bilayer of H-MoSTe (S-Mo-Te from the bottom) on WSe2 midway between AbA BaB and AbA CbC stacking, registry given bottom first, anions in caps, strained to a shared lattice constant a
functional: r²SCAN+rVV10
remark: not checked against measurements
total energy relative to the AbA BaB configuration: 19.12 meV per unit cell
van der Waals gap (distance between facing atomic planes): 3.256 Å
electrostatic potential difference (vacuum above minus vacuum below): 1410.1 mV